DFT results

1. InNa3Se2 in Pmmm: DFT-LDA atomic volume 29.5 Å^3/atom
2. ordered In0.5Ga0.5As in P3m1, (0001)-plane biaxial strain: +0.8%: DFT (PBEsol) atomic volume 25.7 Å^3/atom
3. VNbS4 in Cmmm, at p = 4 GPa: PET-OMat-S (machine-learned potential) atomic volume 18.5 Å^3/atom
4. ordered Ge0.4Si0.6O2 in C2, (001)-plane biaxial strain: -0.5%: DFT (PBE) atomic volume 21.6 Å^3/atom